First-principles data

HISS run on BiZnCu (110) in F-43m, 8.7 Å thick film (remark: doubtful) finished: work function = 3.9 eV
r2SCAN+D3(BJ) run on 1T-hafnium ditelluride, neutral tellurium vacancy, supercell size: 27 atoms, chemical potential limit: Hf-rich finished: E_form = 1.8 eV